DFT results

compound	space group	case	functional	remark	result
Zr$_{3}$Bi$_{2}$Ga	Cmcm	-	PBEsol	-	atomic volume 23.1 Å³/atom
Hf$_{2}$Mn	I4/mmm	-	PBEsol	-	elastic tensor component C$_{13}$ 88.67 GPa; elastic tensor component C$_{33}$ 212.2 GPa; elastic tensor component C$_{44}$ 13.13 GPa; ν$_{H}$ 0.392; longitudinal wave speed c$_{L}$ in a polycrystal 3.677 km/s; isotropic aggregate V$_{S}$ 1.548 km/s
SnSi$_{2}$	Pmna	+2% strain applied along the [010] axis	OFR2	-	DOS near E$_{F}$ (about ±0.4 eV) 0.139 states/eV per atom
UNiSb	P6$_{3}$/mmc	-	PBEsol	-	bulk elastic modulus 126 GPa
crystalline borazine (BNH$_{2}$)	-	at 0.5 GPa	HISS	-	calculated lowest direct band-gap energy E$_{dir}$ 7.273 eV; hole effective mass (harmonic mean over directions) 4.968 m_0
IrAgS4	P2/m	-	PET-MAD-S 1.6 (machine-learned potential)	without LO-TO splitting	highest optical phonon frequency at Γ 435 1/cm
Ru2Co7Ni	P3m1	at 20 GPa	EV93	-	DOS near E$_{F}$ (about ±0.2 eV) 0.913 states/eV per atom; spin polarization around the Fermi energy -31.48 %; maximum site-projected spin moment 1.669 μ_B
Co$_{2}$Ni$_{3}$	Immm	constrained to the Rh$_{2}$Ni$_{3}$ lattice	BEEF-vdW	-	DOS near E$_{F}$ (about ±0.2 eV) 1.334 states/eV per atom; spin polarization around the Fermi energy -76.39 %; maximum site-projected spin moment 1.810 μ_B